Simulation summary

crystal, space group, functional, result
K2Li7Au, "Amm2, No. 38", DFT (r2SCAN), width of the energy window where the principal components of Re ε differ in sign 0.00 eV; CIELAB chroma 4; L* value 92; colour coordinate a* 3; b* value 2; smallest eigenvalue of the plasma frequency tensor 2.74 eV
RaNi2As2, "I4/mmm, No. 139", DFT (r2SCAN), width of the energy window where the principal components of Re ε differ in sign 0.00 eV; CIELAB chroma 6; L* value 64; colour coordinate a* 1; b* value 6; smallest eigenvalue of the plasma frequency tensor 2.73 eV
CoPtO2, "R-3m, No. 166", DFT (r2SCAN), width of the energy window where the principal components of Re ε differ in sign 1.01 eV; CIELAB chroma 3; L* value 73; colour coordinate a* 3; b* value -1; smallest eigenvalue of the plasma frequency tensor 0.12 eV
BaPd2Sb2, "I4/mmm, No. 139", r²SCAN+rVV10, width of the energy window where the principal components of Re ε differ in sign 0.00 eV; CIELAB chroma 8; L* value 75; colour coordinate a* -4; b* value 6; smallest eigenvalue of the plasma frequency tensor 4.53 eV
Ca2Ge, "P63/mmc, No. 194", r²SCAN+rVV10, width of the energy window where the principal components of Re ε differ in sign 0.00 eV; CIELAB chroma 4; L* value 77; colour coordinate a* -2; b* value -3; solar absorptivity of a planar surface 55 %
LuGe2, Cmcm, DFT (r2SCAN), width of the energy window where the principal components of Re ε differ in sign 0.00 eV; CIELAB chroma 6; L* value 78; colour coordinate a* 4; b* value 4; smallest eigenvalue of the plasma frequency tensor 3.95 eV
BaSnGe3, "I4mm, No. 107", DFT (r2SCAN), width of the energy window where the principal components of Re ε differ in sign 0.26 eV; CIELAB chroma 4; L* value 82; colour coordinate a* -1; b* value -4; smallest eigenvalue of the plasma frequency tensor 1.78 eV
Sr2Pb3, P4/mbm, DFT (r2SCAN), width of the energy window where the principal components of Re ε differ in sign 0.00 eV; CIELAB chroma 8; L* value 79; colour coordinate a* -2; b* value 8; smallest eigenvalue of the plasma frequency tensor 3.60 eV